Formula	Symmetry	System	Functional	Computed bandgap energy [eV]
hafnium tin platinum selenide (HfSnPtSe6)	R3, rhombohedral	2D sheet, 1 ML	HSE06+D3(BJ)	1.6
potassium sodium copper telluride (KNaCu2Te2)	P-3m1, trigonal	(11-20) slab, slab thickness = 4.4 Å	HISS	3.1